Crystal, System, Theory, Remark, Result
interstitial C near the SiO2 interfaces with the +c and −c polar faces of 4H-SiC (interface model 3), "5.4 Å into the 4H-SiC from interface 2, the C face, (000-1), of 4H-SiC against SiO2, bonded to 1 C + 2 Si at charge +2, bonded to 4 Si at charge -2, Fermi level at the VBM of 4H-SiC, against graphite", HISS, one site in one model; not checked against measurements, formation energy (charge +2) 3.86 eV; formation energy (charge +1) 4.77 eV; formation energy (charge 0) 6.47 eV; formation energy (charge -1) 9.61 eV
interstitial Cl in amorphous In-Ga-Zn oxide (In:Ga:Zn = 1:4:1), "at a site where it rests at charge -1 as a chloride ion, with Cl bonded to Zn at 2.50 Å, In at 2.60 Å, Zn at 2.66 Å, Fermi level at the conduction band minimum, against ½Cl2", hybrid DFT (HSE06), a learned potential made the glass; not checked against measurements; one site in one model, formation energy (charge -1) -1.04 eV